According to HISS, CdZn₂Se₃ [Imm2] (at 4 GPa) has a calculated smallest valence-to-conduction band gap at the same k-point of 2.604 eV.
According to PET-OMat-S (machine-learned potential), HfNb₅ [Cmmm] has an E_form of 0.0 eV/atom.